First-principles data

Crystal; Space group; Theory; Calculated band gap [eV]
tetragonal CsCuC₂; P4/mmm; SCAN; 1.8
monoclinic calcium tungsten oxide (CaWO₄); P2/c; GW (G0W0 from HSE06); 5.8